SnGaAgS4 [I-4]; r2SCAN; m_h* (harmonic average over directions): 1.801 mₑ
InTa3 [P4/mmm]; r2SCAN; average volume per atom: 18.8 Å^3/atom
Zn7S3Te4 [Imm2]; MACE-MPA-0 (machine-learned potential) (remark: without LO-TO splitting); highest optical phonon frequency at Γ: 284 cm-1
Pt4HfYGe2 [P-6m2]; BEEF-vdW; average volume per atom: 18.4 Å^3/atom
SiGeO4 [Pnc2]; MACE-MPA-0+D3(BJ) (machine-learned potential); formation energy referenced to the Pbcn phases of GeO2 and SiO2: 12.25 meV/atom
PtCsRbF6 [P312]; DD-RSH-CAM; calculated energy band gap: 10.01 eV
CdZnGe2Bi4 [I-4], -4.5% biaxial strain in the (001) plane; MACE-MPA-0 (machine-learned potential) (remark: without LO-TO splitting); highest optical phonon frequency at Γ: 171 cm-1
H6O2ICl [R3m], -3% biaxial strain in the (0001) plane; rVV10; softest optical mode frequency at q = 0 (negative if unstable): 70.46 cm-1
Ca6Se3O2 [C2/m]; r2SCAN (remark: doubtful: the gap is so narrow that the bands may be inverted); m_h* (harmonic average over directions): 0.800 mₑ
Mo4Ti [R-3m]; RPA@r2SCAN; E_f: -0.13 eV per atom
Al3CoRh2 [P4/mmm]; PET-OMat-S (machine-learned potential); softest optical mode frequency at q = 0 (negative if unstable): 118.2 cm-1
Gd2Co2Si3Ge3 [C2]; HISS; calculated energy band gap: 0.00 eV
Al3In5P8 [Cm], lattice parameters set to In5Al3As8 values; DSH; calculated smallest direct gap: 1.579 eV
Zr4SSe7 [P3m1]; GFN1-xTB (tight binding) (remark: doubtful: it relaxed to a cell whose proportions differ from the given one's by over 8%); softest optical mode frequency at q = 0 (negative if unstable): 14.18 cm-1
Ga5AgZr [P4/mmm]; PET-OMat-S (machine-learned potential); elastic stiffness constant C44: 24.74 GPa; VRH Poisson's ratio: 0.381; polycrystalline longitudinal sound velocity: 3.842 km/s; aggregate shear-wave velocity V_S: 1.686 km/s; Debye temperature Θ_D from the average sound velocity: 213.4 K
Zn2STe [P3m1], +1% uniaxial strain along [11-20]; r2SCAN; calculated energy band gap: 0.85 eV [lab value: unstrained ZnS0.5Te0.5 (alloy): band gap 2.36 eV]
BiZn2Ba2SbF2 [P4mm]; r2SCAN; average volume per atom: 24.7 Å^3/atom
Ca3Se2Te [P-3m1]; PBEsol on HSE06 bands + SOC; 300 K electron mobility averaged over x, y and z: 73.46 cm² V⁻¹ s⁻¹; 300 K electron mobility parallel to the basal plane: 73.83 cm² V⁻¹ s⁻¹; electron mobility along the c axis at 300 K: 72.73 cm² V⁻¹ s⁻¹; Tr(μ_h)/3 at T = 300 K: 39.11 cm² V⁻¹ s⁻¹; hole drift mobility μ_p (⊥ c, T = 300 K): 52.13 cm² V⁻¹ s⁻¹; hole mobility parallel to c at T = 300 K: 13.07 cm² V⁻¹ s⁻¹
Ir2HfB2 [I4/mmm]; MACE-MPA-0 (machine-learned potential) (remark: without LO-TO splitting); highest optical phonon frequency at Γ: 518 cm-1
Hg2Zn2Se3Te [P3m1]; Stillinger-Weber (force field); B_0: 58 GPa
In4GaSb3As2 [R3m]; HSE06; average volume per atom: 31.2 Å^3/atom
Zn3Au2 [R-3m]; vdW-DF-C09; D(E) averaged from about 0.2 eV below to about 0.2 eV above E_F: 0.205 states/eV per atom
WF3 [C2/m]; rVV10 (remark: without LO-TO splitting); highest optical phonon frequency at Γ: 566 cm-1
Sn2Ge3Se2Te2S [Cm]; HSE06 (remark: doubtful: it includes the strain energy of another functional's geometry); formation energy referenced to the Cm phases of Sn2Ge3Se2Te3 and Sn2Ge3Se2S3: 23.96 meV/atom
K3H2F [Immm]; SG4 (remark: without LO-TO splitting); highest optical phonon frequency at Γ: 677 cm-1
BaAg2S2 [I41/amd]; r2SCAN; mass density: 5.166 g/cm3; ⟨d_NN⟩: 2.529 Å; unit-cell parameter a: 6.412 Å; c: 13.04 Å; mean Ag-site bond distance (CN = 2): 2.376 Å
CdNa2SiS2Se2 [Fmm2]; r2SCAN; calculated smallest direct gap: 2.152 eV
Cd2SSe [R3m], -1.5% (0001) biaxial strain; HSE06; calculated smallest direct gap: 1.616 eV
V2HfO4 [I41/amd]; PBEsol (remark: without LO-TO splitting); highest optical phonon frequency at Γ: 671 cm-1
Ti2Zr2GeSi [P4mm]; PBEsol; average volume per atom: 17.4 Å^3/atom
hcp Au; vdW-DF-C09 (remark: doubtful); average v_F: 13.44 10⁵ m/s
Zn4ScCa [Pmmm], +1% (001) biaxial strain; r2SCAN+D3(BJ); average volume per atom: 18.6 Å^3/atom